DFT results

- PdFe₄Hf (space group F-43m, cubic): PET-OMat-S (machine-learned potential) polycrystalline longitudinal sound velocity 4.717 km s⁻¹, transverse elastic wave velocity in the polycrystal 2.730 km s⁻¹, ΘD (elastic) 379.0 K